Pd<sub>3</sub>Pt<sub>2</sub>Sr (Cmmm) by DFT (PBEsol) → avg. distance from Pd to its 6 NNs 2.681 Å
hexagonal Laves phase zirconium dialuminide, (10-10)-oriented surface, 4.6 Å thin film by DFT (PBE) → work function 3.82 eV
Br<sub>3</sub>I<sub>3</sub>Mg<sub>2</sub>Rb<sub>2</sub> (P-6m2) by PET-OMat-S (machine-learned potential) → frequency of the highest optical mode at Γ in the computed cell 288.1 cm⁻¹
ThReB4 (Cmmm), (010) surface, 14.3 Å film by DFT (r2SCAN) → surface energy γ 2.36 J m-2
CdGa<sub>2</sub>PdSr (P4/nmm), (110)-oriented surface, 4.4 Å thin film by PET-OMAD-S (machine-learned potential) → surface energy γ 0.79 J m-2
wurtzite magnesium telluride by hybrid DFT (HSE06) → computed maximum bandgap in the neighbourhood of the Fermi energy 3.290 eV, computed gap between the highest occupied and lowest unoccupied levels 3.290 eV [experiment: band gap = 3.49 eV (β, wurtzite, direct)]
CoCu, film, in (11-20) orientation,, ≈7 Å thick, Co → Ni substitution at the outermost Co sites by DFT (PBE) → total magnetic moment per atom 0.61 μ_B/atom
ordered Sn<sub>0.5</sub>Ge<sub>0.25</sub>Si<sub>0.25</sub> (Pmm2), As-on-Sn substitution (next to 2 Ge and 2 Sn), 12.5% As doping by DFT (PBE) → N(E) within ~0.4 eV of E<sub>F</sub> 0.183 states/eV per atom
4Hb-tantalum(IV) selenide (P6<sub>3</sub>/mmc), nanosheet, 1-layer slab by rev-vdW-DF2 → N(E) within ~0.2 eV of E<sub>F</sub> 0.623 states/eV per atom
Al<sub>2</sub>As<sub>2</sub>Ga<sub>3</sub>P<sub>3</sub> (Cm), Ni-on-Al substitution (next to 1 As and 3 P), 1 out of 6 by DFT (PBEsol) (remark: doubtful: the moment doesn't fit the electron count, so bands are partly filled on this k-mesh) → total magnetization of the cell 1.548 μB, maximum atom-resolved spin moment 0.654 μB
GeN<sub>6</sub>Si<sub>2</sub>Zn<sub>3</sub> (P31m), In-on-Si substitution, 1 out of 6 by DFT (r2SCAN) → substitution energy E<sub>sub</sub> 2.45 eV
Ge<sub>3</sub>N<sub>8</sub>Si<sub>2</sub>Sn (Pm) by DFT (r2SCAN) → m<sub>e</sub>* 0.30 m_0